First-principles data

Ba2AgCu (P4/mmm) was studied in rev-vdW-DF2 (remark: doubtful: it includes the strain energy of another functional's geometry), where its E_f equals -0.13 eV/atom.
Within GW (G₀W₀@HSE06), Sc2InN3 (I4/mmm) (under biaxial strain of +2.25% in the (001) plane) is found to have a calculated bandgap energy of 1.71 eV.
Within r²SCAN, Be2HgZnTe4 (P3m1) (remark: without LO-TO splitting) is found to have a top zone-centre optical mode of 479 cm^-1.
TaFe2Rh (I4/mmm) (on the lattice of CrFe2Rh) was studied in GGA-PBEsol, where its net spin moment equals 0.33 μB/atom.